Computed values

## isolated slab with 6 metal-atom layers built from bulk P21/c Hf0.5Zr0.5O2 in the (001) orientation, Hf and Zr alternating by plane, 2×1 in-plane cell, bare surfaces, substitutional Zn on Hf (1) and O vacancies (1) per 53 Å² cell, dopants in the middle of the film
r2SCAN+rVV10 results
remark: not checked against measurements
mean effective coordination number (ECoN) of Zn: 4.6
mean zinc bond length ⟨d⟩: 2.040 angstrom
average Bader charge of Zn: 1.34 e
closest Zn-to-O-vacancy distance: 2.24 angstrom
average change in bond vectors far from the dopants: 0.15 angstrom